Computed values

| Formula | Symmetry | System | Theory | Remark | Result |
|---|---|---|---|---|---|
| amorphous SiO2 with a surface OH concentration of 4.1 × 10¹⁴ cm⁻² | - | etch step (*O)3SiF + HF(g) + NH3(g) → (*O)2SiF2 + *OH + NH3(g) (HF breaking the Si-O back bond, with NH3 as the proton's relay), initial bond lengths at one Si site: Si–F 1.59 Å, Si–O 1.60, 1.63, 1.63 Å, cell area 1.45 nm² | HSE06-D3(BJ)//r2SCAN+rVV10 | not checked against measurements; one patch of a glass that a learned potential made; one site of one small amorphous model; the reference surface relaxed to a lower form; the surface is metastable, as it has a lower form | ΔE (separated reactants → separated products) -0.92 eV; best-site net reaction energy including product desorption, relative to the separated reactants -1.54 eV; ΔE from separated reactants to adsorbed products, prior to desorption -1.68 eV |
| zinc diffusion along the (10-12)[1-210] symmetric tilt grain boundary in hexagonal close-packed ruthenium | - | - | r2SCAN | this method missed its lab check | activation energy for diffusion along [1-210] (including any defect formation energy) 3.51 eV; activation energy for diffusion along [10-1-1] (including any defect formation energy) 3.87 eV |
| hexagonal GaN | - | aluminum-calcium pair (Al_Ga–Ca_Ga), charge 0, spin 1/2, about C1 symmetry, nucleus: Ga with 4 N at 1.92 to 1.98 Å, 1.98 Å from the atom with the most spin | r2SCAN on HSE06 geometries | - | nuclear quadrupole coupling constant (NQCC) of gallium-69 21.5 MHz; atomic spin population (Voronoi partitioning) -0.006 electrons |
| cation-codoped polar orthorhombic HfO2 containing Y (3.12% of cation sites) and P (3.12% of cation sites) | - | stress-free cell, one SQS of composition Hf30YPO64, uniform +P to -P reversal, polar ↔ spacer layers | r2SCAN | not checked against measurements | energy of the polarization-reversed state with respect to the starting state, for a fixed dopant arrangement 3.0 meV per formula unit; Psp (half the switching charge along c) 42.1 μC/cm2 |
| Si0.5Ge0.5(100)(2×1) with one Cl per dimer atom | - | etch step Cl(g) → Cl (on the site's own Si), with the surface's Ge-Si parted (the first reaction of Cl• near the Si-Si back bond of (*Ge)(*Si)SiCl2; once the site has reacted with 1 Cl2), surface unit cell of 1.22 nm² | r2SCAN+rVV10 | includes the strain of a crowded layer; one random arrangement of the alloy; the etchant has already bound at the start; the saddle may be that of another motion; without the halogen atom's spin-orbit coupling | zero-point energy correction to the transition-state energy, relative to the separated reactants 0.01 eV |
| Mg-doped polar orthorhombic (Pca2_1) HfO2 with Mg on 3.12% of cation sites, compensating vacancies on 1.56% and uncompensated vacancies on 1.56% of the O sites | - | stress-free cell, one SQS of composition Hf31MgO62, uniform +P to -P reversal, polar ↔ spacer layers | LDA | not checked against measurements | energy of the polarization-reversed state with respect to the starting state, for a fixed dopant arrangement 23.1 meV per formula unit; Psp (half the switching charge along c) 56.5 μC/cm2 |
| glassy Ga2O3 | - | Ga atom (bonded to 4 O; 3.07 Å from the defect) at an O vacancy (charge +2; the missing O was bonded to 3 Ga; nearest metals Ga at 2.3 Å, Ga at 2.3 Å, Ga at 2.5 Å, Ga at 3.1 Å and Ga at 3.1 Å) | r2SCAN | such values missed their lab check; a learned potential made the glass | ⁷¹Ga quadrupole coupling C_Q (eQV_zz/h) -27.2 MHz; EFG tensor asymmetry 0.87 |
| h-BN | P6_3/mmc | magnesium-nitrogen pair (Mg_B–N_B), at the measured lattice, charge -1, atom: N with 2 B at 1.38 to 1.39 Å and 1 Mg at 1.91 Å, 1.6 Å from the defect | HSE06 ΔSCF on r2SCAN geometries | such values missed their lab check | N 1s core-electron binding energy shift (ΔCEBE) relative to the pristine lattice -3.28 eV |
| H elimination from adsorbed RuH2(PF3)4 to adsorbed RuH(PF3)4 on Al-terminated RuAl(100) already carrying 13.6 H/nm² | - | 1.61 nm² surface supercell | RPBE//rev-vdW-DF2 | an adsorbed state may be short-lived; it may split as it lands; only an estimate, as no saddle converged | barrier height from the adsorbed reactant to the transition state 0.12 eV |
| 4H-SiC | P63mc | Pt on Si's site, 4H polytype, charge -1, spin 3/2, on the hexagonal site of Si, about C3v symmetry, nucleus: Pt with 4 C at 2.07 to 2.09 Å, part of the defect and with the most spin | DD-PBE0 on HSE06 geometries | transition-metal guests' couplings missed their lab check; the orbital term is left out, and may be large | anisotropic ¹⁹⁵Pt hyperfine coupling constant b (A∥ = a + 2b) -6.51 MHz |
| hydroxylated α-Al2O3(0001), with 15.3 bridging OH per nm² | - | reaction O-H* + (O)2Si(OEt)2* → (O)3Si(OEt)* + EtOH (later ligand exchange; following O-H* + Si(OEt)4 → O-Si(OEt)3* + EtOH and then O-H* + O-Si(OEt)3* → (O)2Si(OEt)2* + EtOH; the grafted Si is bonded to two O of the surface), 1.37 nm² cell | transition-state theory on r2SCAN+rVV10 | this method missed its lab check on barriers | log_10 of the elementary rate constant k in s⁻¹ for passage over the barrier at T = 100 °C -2.0; log_10 of the elementary rate constant k in s⁻¹ for passage over the barrier at T = 200 °C 1.2; log_10 of the elementary rate constant k in s⁻¹ for passage over the barrier at T = 300 °C 3.2; log_10 of the elementary rate constant k in s⁻¹ for passage over the barrier at T = 400 °C 4.7 |
| S at the Ru(0001)/bcc Ta(110) coincidence interface | - | minimum-energy site, one solute / 0.76 nm², 6:5 surface supercell match, θ = 19.5°, Ta strains 0.2% and -1.8% | r2SCAN | an idealized interface, with no sites tried inside the Ta | shortest S-Ru distance from the solute 2.30 angstrom; shortest S-Ta distance from the solute 2.45 angstrom; Bader partial charge of the S impurity atom -0.73 e; Voronoi polyhedral volume of the S solute atom 13.2 Å3 |
| an isolated pair of neutral Re and Os atoms | - | lowest electronic state found | scalar-relativistic r2SCAN | - | energy separation of the two lowest-lying electronic configurations found at an internuclear distance of 0.45 Å 0.80 eV; energy separation of the two lowest-lying electronic configurations found at an internuclear distance of 0.5 Å 0.88 eV; energy separation of the two lowest-lying electronic configurations found at an internuclear distance of 0.6 Å 0.27 eV; energy separation of the two lowest-lying electronic configurations found at an internuclear distance of 0.7 Å 0.38 eV; energy separation of the two lowest-lying electronic configurations found at an internuclear distance of 0.8 Å 0.07 eV; energy separation of the two lowest-lying electronic configurations found at an internuclear distance of 0.9 Å 0.34 eV |
| amorphous In-Ga-Zn-O (In:Ga:Zn = 4:1:1) | - | Ga atom (bonded to 4 O; 2.87 Å from the defect) at interstitial H (charge -1; as a hydroxyl; nearest metals In at 2.6 Å, In at 2.7 Å, In at 2.7 Å, In at 2.7 Å and In at 2.7 Å) | r2SCAN | not checked against measurements; a learned potential made the glass; the structure isn't a minimum in HSE06; it may ionize in a larger cell; metals trap two of the electrons, and in HSE06 such forms are almost never as stable as charge +1; without the cell's charged background, about 0.2 eV higher per unit of positive charge; with the core hole its sign may differ | initial-state gallium 1s core-electron binding energy minus its mean value in the film without defects 0.03 eV; initial-state contribution to the Ga 1s binding energy shift, referenced to the same atom with no defect present -0.10 eV |
| SiCl2(ads) → SiCl(ads) + Cl(ads) on CoSi2(111) (Si termination, O precoverage 10.8 nm⁻²) | - | 1.12 nm² surface supercell | rev-vdW-DF2 | this method missed its lab check on clean surfaces' barriers; the surface itself rearranges; the layer rearranges into a lower form than its reference; an adsorbed state may be short-lived; the layer has a lower arrangement that the search missed; may include a further rebuilding of the surface; only an estimate, as no saddle converged | reverse barrier referenced to the products adsorbed separately 0.98 eV |
| individual S atom on the (111) surface of Ir | - | - | r2SCAN+rVV10 | - | nearest-neighbour distance to Ir at the preferred adsorption site 2.29 angstrom; vertical adatom height in the most favourable adsorption site, referenced to the clean surface's outermost atom 1.71 angstrom; Bader charge in the ground-state adsorption site -0.25 e; magnitude of the adatom's Hirshfeld magnetic moment (spin only) at the lowest-energy site 0.00 μ_B; ΔE_hcp-fcc 0.078 eV |
| 6L-WSe2, AbA CaC AbA CaC AbA BcB stacked | - | stacking sequence read from the bottom up, capital letters denote anions | r2SCAN+rVV10 | not checked against measurements | layer-projected weight of the conduction band minimum (CBM) on layer 5 from the bottom 14 %; layer-projected weight of the conduction band minimum (CBM) on layer 6 from the bottom 3 % |
| O vacancy near the SiO2/Si0.5Ge0.5(001) interface, Si0.5Ge0.5 coherently strained to Si | - | 2.0 Å into the amorphous SiO2 from interface 1, total charge 0, reaction: Si-Si + HF → Si-F + H-Si | RPBE | one path at one site in one model; an end point may not be fully relaxed; more than one step, with one saddle converged; the path dips below its end; the products have a lower arrangement; not checked against measurements | ETS − EFS 1.49 eV |
| C_Se point defect in unsupported puckered 2D GeSe | - | - | HSE06 | a charge is only barely stable; such values missed their lab check | transition level ε(-2/-1) measured from the VBM 1.81 eV; transition level ε(-2/-1) measured down from the CBM 0.10 eV; absolute (-1/-2) transition level (vacuum level = 0) -3.30 eV |
| c(4×4)β reconstruction of clean AlAs(001) | - | reaction PH3(g) → PH2* + H* (dissociative adsorption) at the two atoms of one dimer (bare As and bare As), central dimer of the block, 1.28 nm² supercell | HSE06-D3(BJ)//r2SCAN+rVV10 | r2SCAN+rVV10 missed its lab check on barriers; other bonds change too | Ea (reverse) 0.65 eV |
| Si–H bond of SiH2(CH3)–H, a cluster model of hydrogen-rich SiC or SiCO, cleaved by HF2⁻ in water | - | 3 additional explicit water molecules, 1 M etchant, direct pathway without an adduct, not the lowest path found | LC-ωPBE-D3(BJ)/SMD//B3LYP-D4 | this method missed its lab check | effective activation Gibbs energy at 25 °C (maximum rise above the lowest preceding minimum, reactants included) 88.8 kJ mol⁻¹ |
| the first transition state in the aqueous cleavage of the Si-O bond of SiF3-OSi(OH)3 (a cluster model of SiO2) by F⁻ | - | 1 further explicit water, etchant at 1 mol/L, associative path; at this point: Si-F forms | B3LYP-D4/C-PCM | - | Si-O bond distance (bond to the leaving group) 1.582 angstrom; magnitude of the imaginary frequency ν‡ 61 cm^-1; r(Si–F, forming) 2.842 angstrom; angle between the incoming and leaving groups at the reaction center 79 degrees |
| amorphous Y2O3 | - | one N2 molecule, at one cell's lowest site, centred 2.06 Å from the nearest atom of the undisturbed glass, closest contact N to O 2.49 Å | r2SCAN on r2SCAN+rVV10 geometries | not checked against measurements; a learned potential made the glass; bonds of the glass change | solution energy E_sol (gas-phase reference, negative = bound) 1.30 eV |
| subsurface interstitial N under the Si-terminated hexagonal MoSi2(10-11) surface | - | the most weakly bound atom of an adsorbed layer of 9.8 N atoms/nm² (7 per cell), with the others left on the surface, most stable site 2.15 to 4.3 Å deep | BEEF-vdW on rescaled rev-vdW-DF2 geometries | the same calculation in rev-vdW-DF2 missed its lab check on pure metals; the layer reconstructs the surface, and other reconstructions may be lower; a whole plane shifted sideways, so it may depend on the slab's size | energy relative to adsorbed N 2.39 eV |